Na2UF6 [C2/m] was studied in r2SCAN+U, where its ΔHf equals -3.48 eV atom⁻¹.
Cs3NaPd2H4 [Cmcm] was studied in r²SCAN, where its ΔHf equals -0.28 eV atom⁻¹.
CsHoF4 [C2/m] was studied in r²SCAN, where its ΔHf equals -3.99 eV atom⁻¹.
Within r²SCAN, K3Fe2F7 [I4/mmm] is found to have a ΔHf of -2.73 eV atom⁻¹.
Ca3SiH2 [Cmcm] was studied in r2SCAN+rVV10, where its ΔHf equals -0.60 eV atom⁻¹.
Th2AlSn [Fm-3m] was studied in r²SCAN, where its ΔHf equals -0.25 eV atom⁻¹.
Rb2MnF5 [P4/mmm] was studied in PBE, where its ΔHf equals -2.69 eV atom⁻¹.
Within r2SCANh, MgBeH4 [I-4] is found to have a ΔHf of -0.15 eV atom⁻¹.
Ac2Te2ClF [P4/nmm] was studied in r2SCAN+rVV10, where its ΔHf equals -2.78 eV atom⁻¹.
Within r2SCAN+U+rVV10, Co2CrBr6 [Pc] is found to have a ΔHf of -0.72 eV atom⁻¹.
LaNi2Ge2 [I4/mmm] was studied in PBE, where its ΔHf equals -0.69 eV atom⁻¹.
RePt2Ag [R-3m] was studied in r²SCAN, where its ΔHf equals -0.01 eV atom⁻¹.